First-principles data

At the r²SCAN level, Y3PdN in Cmcm shows an electrons per atom (filled shells, Y 4d) of 1.8, a band centre from the Fermi level (filled shells, Y 4d) of -2.05 eV, an electrons per atom (filled shells, Pd 4d) of 9.3, a band centre from the Fermi level (filled shells, Pd 4d) of -3.28 eV, an electrons per atom (filled shells, N 2p) of 4.2 and a band centre from the Fermi level (filled shells, N 2p) of -3.42 eV.